Si-N bond breaking by H2O (aqueous, Si3N4 cluster model SiF<sub>3</sub>-NHSiH<sub>3</sub>), +4 explicit H2O, pure H2O, associative by PBE0-D3(BJ)/SMD//B3LYP-D4 (remark: this method missed its lab check; rough, as its top isn't a saddle; ωB97M-V's Si-N barriers are far below those from measured etch rates) -> Gibbs energy barrier at 25 °C (largest rise from the reactants or any minimum reached first) 27.1 kJ/mol, log10 of the Eyring rate per bond in s⁻¹ (25 °C, in pure water) 8.0
acid attack by aqueous H<sub>3</sub>O⁺ on Si(OH)<sub>3</sub>-OH that hydrolyzes its Si-O bond, 4 added explicit waters, c(etchant) = 1 mol/L, associative path instead of the lowest path located by r2SCAN-D4/SMD//B3LYP-D4 (remark: this method missed its lab check; probably too high, as the hydronium must stay beside the bond) -> Gibbs energy barrier at 25 °C (largest rise from the reactants or any minimum reached first) 67.8 kJ/mol
Ge–Ge bond scission in Ge(GeH<sub>3</sub>)<sub>3</sub>-GeH<sub>3</sub> (Ge cluster model) by aqueous HF<sub>2</sub>⁻ in the presence of NH<sub>4</sub>⁺, microsolvated by 3 additional H2O, c(preassociated etchant) = 1 mol/L, direct path without an adduct by r2SCAN-D4/SMD//B3LYP-D4 (remark: this method missed its lab check; ωB97M-V's barriers for Ge and SiGe are far above those from measured etch rates) -> Gibbs energy barrier at 25 °C (largest rise from the reactants or any minimum reached first) 168.4 kJ/mol, log10 of the Eyring rate per bond in s⁻¹ (25 °C, 1 mol/L of preassociated etchant) -16.7
hydrolysis of the Si–O bond in the SiO<sub>2</sub> cluster model Si(OH)<sub>2</sub>F-OSiH<sub>3</sub> by H2O in aqueous solution, etchant at 1 mol/L, no additional explicit waters, associative path other than the lowest found by DLPNO-CCSD(T)/CBS//B3LYP-D4 plus ωB97M-V/SMD solvation (remark: this method missed its lab check) -> Gibbs energy barrier at 25 °C (largest rise from the reactants or any minimum reached first) 136.9 kJ/mol
reaction of HF with Si(GeH<sub>3</sub>)(OH)<sub>2</sub>–GeH<sub>3</sub> (model compound for SiGe) that cleaves the Si–Ge linkage in aqueous solution, 1 extra explicit H2O, 1 M etchant, associative mechanism by ωB97M-V/C-PCM//B3LYP-D4 (remark: this method missed its lab check; ωB97M-V's barriers for Ge and SiGe are far above those from measured etch rates) -> Gibbs energy barrier at 25 °C (largest rise from the reactants or any minimum reached first) 85.1 kJ/mol, log10 of the Eyring rate per bond in s⁻¹ (25 °C, 1 mol/L of etchant) -2.1
Si-Si bond oxidation of SiH<sub>3</sub>-SiH<sub>3</sub> (silicon cluster model) by Br<sub>2</sub> in aqueous solution, etchant conc. 1 M, single-step oxidation, 3 added explicit H₂O by PBE0-D3(BJ)/SMD//B3LYP-D4 (remark: this method missed its lab check) -> Gibbs energy barrier at 25 °C (largest rise from the reactants or any minimum reached first) 62.9 kJ/mol, log10 of the Eyring rate per bond in s⁻¹ (25 °C, 1 mol/L of etchant) 1.8
Si–N bond cleavage by aqueous HF<sub>2</sub>⁻ in the silicon nitride cluster model SiF<sub>3</sub>-NHSiH<sub>3</sub>, 2 added explicit waters, c(etchant) = 1 mol/L, associative path instead of the lowest path located by ωB97M-V/SMD//B3LYP-D4 (remark: this method missed its lab check; ωB97M-V's Si-N barriers are far below those from measured etch rates) -> Gibbs energy barrier at 25 °C (largest rise from the reactants or any minimum reached first) 30.1 kJ/mol
the aqueous cleavage of the Si-O bond of SiH3-OH by water, 3 further explicit waters, in pure water, associative path by ωB97M-V/SMD//B3LYP-D4 (remark: this method missed its lab check) -> Gibbs energy barrier at 25 °C (largest rise from the reactants or any minimum reached first) 94.6 kJ/mol, log10 of the Eyring rate per bond in s⁻¹ (25 °C, in pure water) -3.8
oxidation of the Si-Si bond in the silicon cluster model Si(SiH<sub>3</sub>)(OH)<sub>2</sub>-SiH<sub>3</sub> by H<sub>2</sub>O<sub>2</sub> in aqueous solution, explicit solvation by 4 extra waters, 1 molar etchant, oxidation in more than one elementary step by LC-ωPBE-D3(BJ)/SMD//B3LYP-D4 (remark: this method missed its lab check) -> Gibbs energy barrier at 25 °C (largest rise from the reactants or any minimum reached first) 108.8 kJ/mol, log10 of the Eyring rate per bond in s⁻¹ (25 °C, 1 mol/L of etchant) -6.3
aqueous cleavage of the Si-B bond of Si(OH)3-BH3⁻ (a cluster model of boron-doped silicon) by F⁻, 3 additional explicit water molecules, 1 M etchant, dissociative pathway by ωB97M-V/C-PCM//B3LYP-D4 (remark: this method missed its lab check; continuum solvation is poor at so high a charge) -> Gibbs energy barrier at 25 °C (largest rise from the reactants or any minimum reached first) 153.9 kJ/mol, log10 of the Eyring rate per bond in s⁻¹ (25 °C, 1 mol/L of etchant) -14.2
the aqueous oxidation of the Si-Si bond of SiF3-SiH3 (a cluster model of silicon) by H2O2 with NH3, 3 further explicit waters, etchant at 1 mol/L, its parts already together, an alternative to the lowest path found, multistep oxidation by ωB97M-V/C-PCM//B3LYP-D4 (remark: this method missed its lab check) -> Gibbs energy barrier at 25 °C (largest rise from the reactants or any minimum reached first) 40.7 kJ/mol
reaction of HCl with Al(OH)<sub>2</sub>(H<sub>2</sub>O)–NH<sub>2</sub> (model compound for AlN) that cleaves the Al–N linkage in aqueous solution, via initial addition of the incoming ligand to the metal, 1 M etchant as a preformed complex, 3 added explicit waters by PBE0-D3(BJ)/SMD//B3LYP-D4 (remark: this method missed its lab check; the metal has fewer neighbors than in many solids, so may react far more easily than its film; the metal may hold too few waters; ωB97M-V's barriers on metals are below measured ones) -> Gibbs energy barrier at 25 °C (largest rise from the reactants or any minimum reached first) 41.0 kJ/mol, log10 of the Eyring rate per bond in s⁻¹ (25 °C, 1 mol/L of preassociated etchant) 5.6